Calculated properties

Within HSE, tetragonal lead sulphide (PbS) (I4/mmm) is found to have a computed band gap of 1.16 eV. Experiment gives PbS (rock salt) a band gap of 0.4 eV (end member of PbS-SrS alloy series). Within r²SCAN+rVV10, orthorhombic CsMnScS3 (Cmcm) is found to have a computed band gap of 1.69 eV.